First-principles data

Calculations on Na1 Np3 O12 Tl4 (I4/mmm, No. 139) with r2SCAN+U yield a total magnetic moment per atom of 0.00 μ_B/atom. With r2SCAN+U, we obtain for Cl6 Cs1 Pb1 Pu1 (C2, No. 5) a total magnetic moment per atom of 0.56 μ_B/atom. Calculations on B1 Cr1 Mn1 (Fddd, No. 70) with r²SCAN yield a total magnetic moment per atom of 0.00 μ_B/atom. With r2SCAN+rVV10, we obtain for Cs4CeAc3S8 (R-3m) a total magnetic moment per atom of 0.06 μ_B/atom.